According to PET-OMat-S (machine-learned potential), InAlPSb [No. 25] (biaxially strained by +1% in the (001) plane) (remark: without LO-TO splitting) has a highest optical phonon frequency at Γ of 343 cm^-1. According to PBE, Ni3InSn [No. 62] has a net magnetization of 0.0 μ_B/atom.